Computed values

With LC-ωPBE-D3(BJ)/SMD//B3LYP-D4, we obtain for the aqueous cleavage of the Zn-O bond of Zn(OH)(H2O)2-OGa(OH)2(H2O) (a cluster model of an oxide of In, Ga, Zn or Sn, such as IGZO or ITO) by oxalic acid (3 additional explicit H₂O, etchant at 1 mol L⁻¹, path starting with binding of the new group at the metal center) (remark: this method missed its lab check; the change with temperature is unreliable; the metal has fewer neighbors than in many solids, so may react far more easily than its film; the metal may hold too few waters; ωB97M-V's barriers on metals are below measured ones; forms with a further bridge, which can be much lower, were left out) a log10(k_Eyring/s⁻¹) per bond at 80 °C with 1 mol/L etchant of 8.8.
With optB88-vdW//r2SCAN+rVV10, we obtain for an inhibitor layer of trimethylamine (bound by NMe3 → C3H8N* + ½ H2) on clean TiN(100) (1.78 nm² surface unit cell) (remark: r2SCAN+rVV10 missed its lab check on layers' densities and losses; its electronic state is in doubt; this layer may not form) a number of molecules per unit area at saturation (until sites run out or further molecules gain over 0.5 eV less than the first) of 2.8 molecules per nm².
With PBEsol, we obtain for the step along [0001] on the (10-10) surface of Ru [P63/mmc] (unreconstructed, terrace ending in a close pair of planes, one layer high, from the vicinal (6-1-50) surface with terraces 14.8 Å wide, lowest-energy edge termination in PBEsol, whose least coordinated atom is Ru with 7 neighbours, mean over the Ru atoms with 11 neighbours within 3.15 Å) an outward displacement from the bulk position normal to the vicinal surface of 0.00 Å, an average bond length change relative to bulk of -0.7 % and a centroid of the occupied d-projected DOS with respect to EF of -3.25 eV.
With r2SCAN+rVV10, we obtain for polar orthorhombic (Pca21) ZrO2 with Y on 6.25% of the cation sites and Ta on 6.25% of the cation sites ((001) film at +2% biaxial strain, one quasi-random Zr28Y2Ta2O64 cell, uniform polarization reversal with the polar and spacer layers swapping roles) (remark: not checked against measurements) a ΔE between final and initial polarization states, E_final − E_initial, with dopants kept on their original sites of -2.1 meV per formula unit and a ½ΔP on switching, c-axis component of 44.6 μC cm⁻².
With rev-vdW-DF2//r2SCAN+rVV10, we obtain for CHF3 adsorbed on Si(100)-(2×1), with one H on each dimer atom (coverage 0.85 per nm², intact) (remark: not checked against measurements) an adsorption energy E_ads (negative = exothermic) of -0.16 eV.
Calculations on the gas-phase dissociation SiH3(Me-amd) → SiH3 + Me-amd (Me-amd: N,N'-dimethylacetamidinato) with CCSD(T)//ωB97X-D3(BJ) (remark: not checked against measurements) yield a bond dissociation energy at 0 K of 3.93 eV.
With CCSD(T)//ωB97X-D3(BJ), we obtain for the gas-phase dissociative electron attachment e⁻ + SnMe3F → SnMe3 + F⁻ (remark: not checked against measurements) a thermochemical threshold at 0 K of 2.05 eV.
Calculations on an O atom (neighbours Ga at 1.93 Å (which has 5 O), In at 2.11 Å (6 O), In at 2.18 Å (5 O); 1.87 Å from the defect) at an O vacancy (charge +2; the missing O was bonded to 3 In and 1 Ga; nearest metals Ga at 2.1 Å, In at 2.2 Å, In at 2.6 Å, In at 2.6 Å and Ga at 3.3 Å) in amorphous In-Ga oxide (In:Ga = 2:1) with r²SCAN (remark: not checked against measurements; a learned potential made the glass; without the cell's charged background, about 0.2 eV higher per unit of positive charge; with the core hole its sign may differ) yield an initial-state O 1s core-level shift (CLS) from the mean O binding energy in the defect-free film of 0.62 eV and an initial-state chemical shift of the O 1s XPS binding energy from the same atom's defect-free value of 0.81 eV.
With HSE06, we obtain for the Sn_B–H_ad complex in free-standing monolayer h-BN (remark: such sites, shapes and spins missed their lab check) a total magnetic moment (spin only) in charge state +1 of 1 μB, a nearest-neighbour Sn–N distance in charge state +1 of 2.09 Å, a QB(Sn) at q = +1 of 1.28 e, a nearest-neighbour H–N distance in charge state +1 of 1.01 Å, a QB(H) at q = +1 of 0.43 e and a total magnetic moment (spin only) in charge state 0 of 0.0 μB.
Calculations on the gas-phase dissociation MoOCl(OEt) → MoO(OEt) + Cl with r2SCAN-D4//ωB97X-D3(BJ) (remark: not checked against measurements) yield a bond dissociation energy at 0 K of 4.37 eV.
With r2SCAN+rVV10, we obtain for the reaction C=C + H2O → C(OH)-CH of one molecule with one C=C bond in hydrogenated amorphous carbon (a-C:H, 36 at.% H, C96H54 cell) (at one 1.35 Å bond picked for a low transition state, with the attacked C bonded to 3 C, and the double bond's other C to 3 C at angles of 109° and 115° to the bond) (remark: this method missed its lab check on reaction energies; the glass is a bond-switching model) a Gibbs energy of reaction ΔrG (25 °C, all partial pressures 1 bar) of 0.72 eV, a Gibbs energy of reaction ΔrG (400 °C, all partial pressures 1 bar) of 1.38 eV and a Gibbs energy of reaction ΔrG (900 °C, all partial pressures 1 bar) of 2.22 eV.
With optB88-vdW//rev-vdW-DF2, we obtain for H abstraction from adsorbed AlH3(N(CH3)3), giving AlH2(N(CH3)3)* + H*, on Al/Co-terminated CoAl(110) (remark: the same calculation in rev-vdW-DF2 missed its lab check; it probably has a faster way to split) an activation energy from the adsorbed reactant of 0.05 eV and a transition-state energy referenced to the vapor-phase reactant of -3.24 eV.
Calculations on Ag_i migration in corundum (alumina) (path: the lowest for long-range travel within one plane, charge +1) with r²SCAN (remark: a rival form or path lies close; not checked against measurements) yield a lowest eigenvalue of the saddle-point elastic dipole tensor relative to the orientation-averaged ground state (positive for lattice expansion) of -7.2 eV, a middle eigenvalue of ΔP = P_saddle − ⟨P_ground state⟩, with ⟨ ⟩ the average over orientations (positive for lattice expansion) of -2.8 eV and a largest principal value of the saddle-point elastic dipole tensor relative to the orientationally averaged ground-state dipole tensor (positive for lattice expansion) of 9.5 eV.
With scalar-relativistic r2SCAN, we obtain for a pair of neutral Ru and In atoms in vacuum (most stable electronic state found) a HOMO energy at 2.4 Å of -4.07 eV.
Calculations on gaseous GeH2(OH2)⁻ (doublet, in loosely held pieces, anion of: aquadihydridogermanium) with ωB97X-D3(BJ) yield a minimum Ge-H distance of 1.624 Å and a Ge–O distance of 3.733 Å.
With r2SCAN-D4//ωB97X-D3(BJ), we obtain for the gas-phase ion-pair formation e⁻ + C3H6 → CH3CHCH⁺ (rearranged) + H⁻ + e⁻ (parent molecule: propene) (remark: not checked against measurements) a thermochemical threshold at 0 K of 11.16 eV.